r2SCAN gives Bi2Sb2SeTe5 in Imm2, No. 44 (remark: doubtful: the cell and its end members may not have kept one structure) a Sb4SeTe5–Bi4SeTe5 mixing energy (Imm2 endmembers as reference) of -2.709 meV/atom.
r2SCAN gives Bi3SbSeTe5 in Imm2, No. 44 (remark: doubtful: the cell and its end members may not have kept one structure) a Sb4SeTe5–Bi4SeTe5 mixing energy (Imm2 endmembers as reference) of -1.051 meV/atom.